Calculations on oxygen-site nitrogen complexed with silicon-site phosphorus in tetragonal HfSiO4 (I41/amd, No. 141) (charge 0, atom: Hf with 1 N at 2.11 Å and 7 O at 2.12 to 2.30 Å, 2.1 Å from the defect) with r²SCAN ΔSCF (remark: such values missed their lab check, which had only other elements; the frozen core may make Hf's shifts 10 to 20% too large) yield a Hf 4f core-level binding energy shift from the defect-free crystal of -0.42 eV, a Hf 4f initial-state CLS vs. defect-free bulk of -0.34 eV and a final-state relaxation contribution to the Hf 4f BE shift from the perfect-lattice value of -0.08 eV.

Calculations on a Hf atom (bonded to 6 O at 1.99 to 2.15 Å; 3.7 Å from the defect's centre; 3.3 Å into the amorphous Hf0.5Zr0.5O2 from the interface) at interstitial H (charge +1; 4.6 Å into the amorphous Hf0.5Zr0.5O2 from the interface) in a stack of non-crystalline Hf0.5Zr0.5O2 layer over a non-crystalline SiO2 underlayer with HSE06 ΔSCF (remark: atoms' shifts narrowly missed their lab check; one small model of the interface; the frozen core made Hf's shifts 21% too large in test molecules) yield a Hf 4f core-level shift relative to the same atom in the defect-free structure of 0.21 eV.